PBEsol gives a slab cut parallel to the (101̄0) plane of Ca₃Mg₃In₂Ga (~14 Å thick, indexed on the ordered crystal's axes, outermost Ca replaced by Li) a mean distance to the nearest neighbour of 2.938 Å, a height between the outermost atoms of 11.20 Å and a distance from a replaced site to the nearest atom of the rest of the film of 2.785 Å.
PBEsol predicts that PuOs₂Si₂(100) (I4/mmm) (slab thickness = 8.2 Å) has a mean distance to the nearest neighbour of 2.507 Å, a distance between the film's outermost nuclei of 6.275 Å and a shortest distance between two atoms of 2.341 Å.
PBEsol gives the (001) surface of GdS2 (P21/c) (7.8 Å film) a mean distance to the nearest neighbour of 2.456 Å, a distance between the film's outermost nuclei of 6.536 Å and a shortest distance between two atoms of 2.128 Å.
PBEsol gives Cr₄Al(110) (I4/m) (slab thickness = 13.6 Å) a mean distance to the nearest neighbour of 2.360 Å, a distance between the film's outermost nuclei of 12.55 Å and a shortest distance between two atoms of 2.116 Å.
r2SCAN gives Mg₆RhBi₂(101̄0) (P6̄2m) (slab thickness = 14.0 Å) a mean distance to the nearest neighbour of 2.784 Å, a distance between the film's outermost nuclei of 11.86 Å and a shortest distance between two atoms of 2.606 Å.
PBEsol gives a slab cut parallel to the (110) plane of MgCu₅ (roughly 10 Å in thickness, a {311} face of the cubic parent, outermost copper substituted with gold) a mean distance to the nearest neighbour of 2.502 Å, a height between the outermost atoms of 9.485 Å and a distance from a replaced site to the nearest atom of the rest of the film of 2.542 Å.
PBEsol gives a slab cut parallel to the (100) plane of BaZn₂Sb₂ (~13 Å thick, indexed on the ordered crystal's axes, outermost Zn replaced by Cu) a mean distance to the nearest neighbour of 2.774 Å, a height between the outermost atoms of 10.01 Å and a distance from a replaced site to the nearest atom of the rest of the film of 2.588 Å.
PBEsol predicts that MnCo(100) (Pmma) (slab thickness = 9.7 Å) has a mean distance to the nearest neighbour of 2.336 Å, a distance between the film's outermost nuclei of 7.683 Å and a shortest distance between two atoms of 2.293 Å.
HSE06 gives the (010) facet of germanium disulfide (GeS₂) (Fdd2) (slab thickness = 20.7 Å) a mean distance to the nearest neighbour of 2.225 Å, a distance between the film's outermost nuclei of 19.32 Å and a shortest distance between two atoms of 2.203 Å.
r2SCAN predicts that BaSrPt(112̄0) (P3m1) (slab thickness = 6.6 Å) has a mean distance to the nearest neighbour of 2.944 Å, a distance between the film's outermost nuclei of 4.506 Å and a shortest distance between two atoms of 2.901 Å.
PBEsol predicts that a slab cut parallel to the (112̄0) plane of RbNaTlBi (~11 Å thick, indexed on the ordered crystal's axes, outermost Na replaced by In) has a mean distance to the nearest neighbour of 3.230 Å, a height between the outermost atoms of 8.627 Å and a distance from a replaced site to the nearest atom of the rest of the film of 2.896 Å.
r2SCAN predicts that the (11-20) surface of Mo2CSi (P-6m2) (4.4 Å film) has a mean distance to the nearest neighbour of 2.170 Å, a distance between the film's outermost nuclei of 2.940 Å and a shortest distance between two atoms of 2.003 Å.